Simulation summary

bare (010) surface plane of NiSi (Pnma indexing, shortest cell edge along b), reaction Ru(tmm)(CO)3 → Ru(tmm)(CO)2* + CO* (Ru(tmm)(CO)3 = tricarbonyl(trimethylenemethane)ruthenium) at a full inhibitor layer of butanethiol (bound by BuSH → C4H9S* + H*; 4.4 per nm²), less one molecule per cell,, cell footprint 1.13 nm² by r²SCAN+rVV10 (remark: not checked against measurements; the reference layer relaxed to a lower form; the slab has a lower form) → transition-state energy (relative to the separated reactants) 1.90 eV, activation barrier (from the adsorbed state) 2.23 eV, shift of the transition-state energy by the inhibitor (inhibited less uninhibited surface, each at its best site) 3.38 eV, reaction energy (from the separated reactants to the adsorbed products) 0.40 eV
clean Cu(100), reaction [C4H9S]* + HfCl4 → Cl* + [C4H9S]HfCl3 at a full inhibitor layer of butanethiol (bound by BuSH → C4H9S* + ½ H2; 5.9 per nm²), less one molecule per cell,, cell footprint 1.01 nm² by optB88-vdW//r²SCAN+rVV10 (remark: not checked against measurements; the reference layer relaxed to a lower form; the top may be a constrained point on the way into the layer) → transition-state energy (relative to the separated reactants) 0.29 eV
TiN(111), with a full layer of F in the places of the next N, reaction F* + MoOCl4 → Cl* + MoOFCl3, 0.93 nm² cell, gas at 10 Pa by transition-state theory on optB88-vdW//r²SCAN+rVV10 (remark: r2SCAN+rVV10 missed its lab check on sticking probabilities; a lower path may exist; a structure isn't fully relaxed; includes a rearrangement of the surface; its electronic state is in doubt; other bonds change too; the path was followed in a higher electronic state; the saddle may be that of another motion; with estimated vibrations) → log10 of the rate constant of the reaction from the adsorbed state in s⁻¹ (250 °C) 9.0
H–Si(110) (every top-layer Si singly H-terminated), reaction Si-H* + GeCl4 → Si-GeCl3* + HCl, cell footprint 1.25 nm² by rev-vdW-DF2//r²SCAN+rVV10 (remark: not checked against measurements) → reaction energy (from the separated reactants to the adsorbed products) -0.29 eV, reaction energy (from the separated reactants to the separated products) -0.05 eV, desorption energy of the gaseous product 0.24 eV
0.50 ML O/W(110) in the (2×1) phase (3-fold hollow sites), reaction [C2H6N]* + HfCl4 → Cl* + [C2H6N]HfCl3* at a full inhibitor layer of (dimethylamino)trimethylsilane (bound by SiMe3(NMe2) → SiC3H9* + C2H6N*; 1.2 per nm²), supercell area 1.70 nm², p_gas = 10 Pa by transition-state theory on optB88-vdW//r²SCAN+rVV10 (remark: not checked against measurements; a higher saddle may lie on the way; an unconfirmed saddle; other bonds change too; with estimated vibrations) → Arrhenius activation energy of the reaction from the adsorbed state (250 °C) 1.13 eV, log10 of the rate constant of the reaction from the adsorbed state in s⁻¹ (250 °C) 2.2, log10 of the reverse rate constant in s⁻¹ (250 °C) 0.1, log10 of the forward rate per site in s⁻¹, ignoring the reverse reaction (250 °C) 2.2
bare Ru(0001), reaction Ru(acac)3 → Ru(acac)2* + acac* (Ru(acac)3 = tris(acetylacetonato)ruthenium), 1.57 nm² cell, gas at 10 Pa by transition-state theory on r²SCAN+rVV10 (remark: this method missed its lab check on sticking probabilities; a higher saddle may lie on the way; crowded by its periodic images; the adsorbed molecule has a nearly broken bond; the product can fall back, so it assumes a further step that takes 1 s) → log10 of the net rate per site in s⁻¹, ignoring competing reactions (150 °C) -2.3, log10 of the net rate per site in s⁻¹, ignoring competing reactions (250 °C) -1.8, log10 of the net rate per site in s⁻¹, ignoring competing reactions (350 °C) -1.4, log10 of the net rate per site in s⁻¹, ignoring competing reactions (450 °C) -1.1
hydroxylated m-HfO2(-111) (2.3 terminal OH/nm², 2.3 bridging OH/nm²), reaction O-H* + HfCl4 → O-HfCl3* + HCl at a full inhibitor layer of butanethiol (bound by BuSH + OH* → C4H9S* + H2O; 3.8 per nm²), less one molecule per cell,, supercell area 1.31 nm², p_gas = 10 Pa by transition-state theory on optB88-vdW//r²SCAN+rVV10 (remark: not checked against measurements; from a constrained structure, not a true saddle; with estimated vibrations) → Arrhenius activation energy of the reaction from the adsorbed state (250 °C) 0.64 eV, log10 of the rate constant of the reaction from the adsorbed state in s⁻¹ (250 °C) 7.0, log10 of the reverse rate constant in s⁻¹ (250 °C) 12.5, log10 of the reaction probability per collision (250 °C) 0.0
bare Mo(110), reaction C8H20NSi* → CH2* + C7H18NSi* at a full inhibitor layer of butyl(dimethylamino)dimethylsilane (bound by SiMe2(nBu)(NMe2) → SiC8H20N* + ½ H2; 2.0 per nm²), 1.54 nm² cell by rev-vdW-DF2//r²SCAN+rVV10 (remark: r2SCAN+rVV10 missed its lab check on layers' densities and losses; the products may lie far above their lowest places) → reaction energy (to the adsorbed products) -0.22 eV
amorphous SiO2 with 4.1 OH per nm², reaction O-H* + Cu(hfac)2 → O-Cu(hfac)* + Hhfac (Cu(hfac)2 = bis(hexafluoroacetylacetonato)copper), 2.90 nm² cell, gas at 10 Pa by transition-state theory on ωB97M-V//r²SCAN+rVV10 (remark: r2SCAN+rVV10 missed its lab check on sticking probabilities; one patch of a glass that a learned potential made; the slab has a lower form) → Arrhenius activation energy of the reaction from the adsorbed state (250 °C) 0.93 eV, log10 of the rate constant of the reaction from the adsorbed state in s⁻¹ (250 °C) 2.9, log10 of the reverse rate constant in s⁻¹ (250 °C) 12.7, log10 of the reaction probability per collision (250 °C) -2.9
OH-terminated wurtzite ZnO(0001) with a bridging hydroxyl density of 5.6 nm⁻², MoCl5 adsorbed on a full inhibitor layer of aniline (bound by aniline + OH* → C6H6N* + H2O; 4.9 per nm²), cell footprint 1.44 nm² by optB88-vdW//r²SCAN+rVV10 (remark: not checked against measurements; the adsorbed precursor is ionized, so this holds only at about one per cell; the polar slab has an unscreened field) → molecular adsorption energy (negative if bound) -1.03 eV
clean Rh(111), reaction [C4H9S]* + MoO2Cl2 → Cl* + [C4H9S]MoO2Cl at a full inhibitor layer of butanethiol (bound by BuSH → C4H9S* + ½ H2; 7.0 per nm²), less one molecule per cell,, supercell area 0.99 nm², p_gas = 10 Pa by transition-state theory on r²SCAN+rVV10 (remark: not checked against measurements; from a constrained structure, not a true saddle; r2SCAN+rVV10's magnetism here may be an artefact; the reference layer relaxed to a lower form; the top may be a constrained point on the way into the layer; with estimated vibrations) → Arrhenius activation energy of the reaction from the adsorbed state (400 °C) 1.63 eV, log10 of the prefactor of the reaction from the adsorbed state in s⁻¹ (400 °C) 12.6, log10 of the rate constant of the reaction from the adsorbed state in s⁻¹ (400 °C) 0.4, log10 of the reverse rate constant in s⁻¹ (400 °C) 12.0, log10 of the reaction probability per collision (400 °C) -11.9
Ru(0001) surface covered by disordered RuO2 with 3.8 OH/nm² (Ru native-oxide model), reaction [C2H3O2]* + Ru(EtCp)2 → EtCp* + [C2H3O2]Ru(EtCp)* (Ru(EtCp)2 = bis(ethylcyclopentadienyl)ruthenium) at a full inhibitor layer of acetic acid (bound by AcOH + OH* → C2H3O2* + H2O; 3.8 per nm²), less one molecule per cell,, cell footprint 1.57 nm² by r²SCAN+rVV10 (remark: not checked against measurements; a product has no bond to the surface, and might desorb; one patch of a glass that a learned potential made; the reference layer relaxed to a lower form) → reaction energy (from the separated reactants to the adsorbed products) 1.25 eV
F/NH-terminated amorphous Si3N4 (4.3 F nm⁻², 4.3 NH nm⁻²), bis(ethylbenzene)molybdenum adsorbed, cell footprint 1.16 nm² by transition-state theory on HSE06-D3(BJ)//r²SCAN+rVV10 (remark: not checked against measurements; a structure isn't fully relaxed; crowded by its periodic images; one patch of a glass that a learned potential made; the slab has a lower form) → Arrhenius activation energy of molecular desorption (250 °C) 0.99 eV, log10 of the rate constant of molecular desorption in s⁻¹ (150 °C) 6.0, log10 of the rate constant of molecular desorption in s⁻¹ (250 °C) 8.3, log10 of the rate constant of molecular desorption in s⁻¹ (350 °C) 9.8, log10 of the rate constant of molecular desorption in s⁻¹ (450 °C) 10.9
clean Co(0001), tricarbonyl(trimethylenemethane)ruthenium adsorbed on a full inhibitor layer of butylphosphonic acid (bound by BuPO3H2 → PC4H10O3* + ½ H2; 5.4 per nm²), cell footprint 1.47 nm² by r²SCAN+rVV10 (remark: not checked against measurements) → molecular adsorption energy (negative if bound) -0.34 eV
H-terminated Ge(100)-(2×1), one H per surface dimer atom, reaction Ge-H* + MoF6 → Ge-F* + MoHF5, supercell area 1.28 nm², p_gas = 10 Pa by transition-state theory on HSE06-D3(BJ)//r²SCAN+rVV10 (remark: r2SCAN+rVV10 missed its lab check on sticking probabilities; a higher saddle may lie on the way; an electron probably moves on adsorption; its electronic state is in doubt; the path was followed in a higher electronic state) → log10 of the net rate per site in s⁻¹, ignoring competing reactions (150 °C) -4.4, log10 of the net rate per site in s⁻¹, ignoring competing reactions (250 °C) -3.5, log10 of the net rate per site in s⁻¹, ignoring competing reactions (350 °C) -2.9, log10 of the net rate per site in s⁻¹, ignoring competing reactions (450 °C) -2.4
a-MoO3 with 4.1 OH/nm² (Mo native oxide model), bis(ethylcyclopentadienyl)ruthenium adsorbed on a full inhibitor layer of acetic acid (bound by AcOH + OH* → C2H3O2* + H2O; 4.1 per nm²), less one molecule per cell,, cell footprint 1.46 nm² by transition-state theory on optB88-vdW//r²SCAN+rVV10 (remark: not checked against measurements; a structure isn't fully relaxed; one patch of a glass that a learned potential made; the reference layer relaxed to a lower form; with estimated vibrations) → Arrhenius activation energy of molecular desorption (250 °C) 0.89 eV, log10 of the rate constant of molecular desorption in s⁻¹ (150 °C) 7.6, log10 of the rate constant of molecular desorption in s⁻¹ (250 °C) 9.6, log10 of the rate constant of molecular desorption in s⁻¹ (350 °C) 11.0